Simulation summary

Calculations on orthorhombic calcium gallium sulfide (Fddd, no. 70) with DFT-HSE06 yield a computed least direct gap of 3.97 eV. In experiments on it, the band gap is 4.2 eV (orthorhombic).
Calculations on tetragonal Ba3Bi5Sb4 (P4/mmm, no. 123) with r2SCAN+rVV10 yield a net magnetic moment of 0.00 μB/atom.